Crystal	Space group	Theory	Theoretical smallest direct gap [eV]
HgPbS2	Cm	DD-RSH-CAM	2.163